Q: What does transition-state theory on PBEsol with r2SCAN+rVV10's prefactor give for a single Cu adatom on Al(111) with 0.25 ML Si substituted into the top layer (remark: not checked against measurements; the adatom is metastable, as it's lower once it enters or rearranges the surface; it's partly embedded in the top layer; the added element's arrangement is assumed)?
A: The rate per path of hopping in the easiest direction (25 °C) is 82000 s⁻¹, the rate per path of hopping in the easiest direction (100 °C) is 2.9e+06 s⁻¹, the rate per path of hopping in the easiest direction (250 °C) is 1.7e+08 s⁻¹ and the rate per path of hopping in the easiest direction (400 °C) is 1.6e+09 s⁻¹.